DFT results

- initially bare 4H-SiC(11-20), after adsorbing 18.6 F per nm², 1.07 nm² cell: r2SCAN+rVV10 (remark: a rebuilt layer, which a real surface needn't reach; from a provisional projection) mean ICOHP of the intact back bonds to C before the modification (lifted surface Si bonded to 3 F of the added atoms) -8.88 eV, mean ICOHP of the intact back bonds to C after the modification (lifted surface Si bonded to 3 F of the added atoms) -7.36 eV
- diamond(111), with one H on each top C atom, after replacing 1.1 H per nm² by F, 0.88 nm² cell: r2SCAN+rVV10 (remark: from a provisional projection) mean ICOHP of the intact back bonds to C before the modification (surface C bonded to 1 F of the added atoms) -10.78 eV, mean ICOHP of the intact back bonds to C after the modification (surface C bonded to 1 F of the added atoms) -11.03 eV